Calculated properties

The point defect Mg<sub>In</sub> in IGZO [Cmcm, orthorhombic] (1-in-4 replacement) was studied in r2SCAN+D3(BJ)-ATM (remark: doubtful), where its total magnetization of the cell equals 0.347 μB and its highest spin magnetic moment among all atomic sites equals 0.180 μB.

Within PBEsol, the neutral point defect Zn<sub>N</sub> in AcZn<sub>2</sub>VN<sub>4</sub> [I-42m, tetragonal] (simulation box of 32 atoms) is found to have a total magnetization of the cell of 0.926 μB and a highest spin magnetic moment among all atomic sites of 0.376 μB.

A neutral H interstitial in TlMnSbI6 [P312] (27-atom cell) was studied in r2SCAN+rVV10, where its total magnetization of the cell equals 14 μB and its highest spin magnetic moment among all atomic sites equals 4.610 μB.

The point defect Sb<sub>Sn</sub> in magnesium hexafluorostannate [R-3, rhombohedral] (1-in-4 replacement) was studied in HLE16, where its total magnetization of the cell equals 0.996 μB.